{"formula": "sapphire (alumina)", "case": "H interstitial defect next to Ga at the Al position, total magnetic moment 0 μB for q = -1 and 1 μB for q = -2", "xc": "DD-r2SCAN", "configuration-coordinate difference ΔQ between the q = -1 and q = -2 equilibrium geometries [amu^½ Å]": 2.47, "peak atomic displacement for the -1/-2 charge-state pair [Å]": 0.19}
{"formula": "silicon", "case": "substitutional Sb next to substitutional Sb, total magnetic moment 0 μB for q = +2 and 1 μB for q = +1", "xc": "DD-r2SCAN", "remark": "the pair isn't bound at some charges; depends on the cell's size", "configuration-coordinate difference ΔQ between the q = +2 and q = +1 equilibrium geometries [amu^½ Å]": 0.42, "peak atomic displacement for the +2/+1 charge-state pair [Å]": 0.03}
{"formula": "4H-silicon carbide", "case": "Mg at the Si position next to Mg at the Si position, h and k Si sites, moment 2 μB for q = 0 and 3 μB for q = -1, metastable structure for q = -1", "xc": "HISS", "remark": "the spin is unsure; may be a broken-symmetry spin state", "configuration-coordinate difference ΔQ between the q = 0 and q = -1 equilibrium geometries [amu^½ Å]": 0.83, "peak atomic displacement for the 0/-1 charge-state pair [Å]": 0.08}
{"formula": "orthorhombic hafnium oxide", "sg": "Pca21", "case": "N at the O position, at the O site with 4 Hf neighbors (average distance 2.18 Å), spin moment 0 μB in the +7 charge state and 1 μB in the +6 charge state", "xc": "HSE06", "remark": "it has rearranged away from the named sites; one charge is never the lowest (negative U); an unsure charge correction; a lower structure may be missing", "configuration-coordinate difference ΔQ between the q = +7 and q = +6 equilibrium geometries [amu^½ Å]": 7.58, "peak atomic displacement for the +7/+6 charge-state pair [Å]": 0.82}
{"formula": "alpha-quartz silica", "case": "P at the Si position next to Mg at the Si position, total spin moment of 0 μB in the +1 charge state and 1 μB in the 0 charge state, with a metastable structure in the 0 charge state", "xc": "DD-r2SCAN", "remark": "it has rearranged away from the named sites", "configuration-coordinate difference ΔQ between the q = +1 and q = 0 equilibrium geometries [amu^½ Å]": 12.33, "peak atomic displacement for the +1/0 charge-state pair [Å]": 1.23}